Simulation summary

Calculations on Al substituting for As in Y2ScAs2 in P4/mbm (1 in 12) with SevenNet-0 (machine-learned potential) yield an energy of substitution of 1.95 eV.